DFT results

compound, symmetry, system, functional, remark, result
Sc3IrGa5, #157, -, r2SCAN+SOC, -, mean density of states in a window of roughly ±0.4 eV centred on EF 0.324 states/eV per atom
rock-salt SnSe, Fm-3m, "P substituting for Sn, 1 in 16", DFT-PBEsol, doubtful, ΔE_sub 1.81 eV